DFT results

- reduced-density amorphous InGaZnO4 (ρ = 5.24 g cm⁻³), In atom (bonded to 6 O at 2.09 to 2.63 Å), non-defective cell, melt-quench realization 4: LAK on r²SCAN geometries (remark: such values missed their lab check, which had only other elements; a learned potential made the glass) ¹¹⁵In quadrupole coupling C_Q (eQV_zz/h) -117 MHz